DFT results

| formula | space group | system | method | density of states within about 0.4 eV of the Fermi level [states/eV per atom] |
|---|---|---|---|---|
| Zr10Si7 | P-31m | Ti substituting for Zr (site 1 of 3), 1 in 30 | DFT-HSE06 | 0.447 |